Calculated properties

PET-OMat-S+D3(BJ) (machine-learned potential) predicts that Y₂Sc₃N₅ [No. 166] (+0.5% biaxial strain in the (0001) plane) has a volume of 12.6 Å3/atom.